Simulation summary

[DFT-PBEsol] Ga6P5As (P3m1, No. 156): energy of formation = -0.4 eV/atom
[DFT (r2SCAN)] BaSrZrTiO6 (F-43m), -1% biaxial strain in the (001) plane: theoretical smallest direct gap = 2.862 eV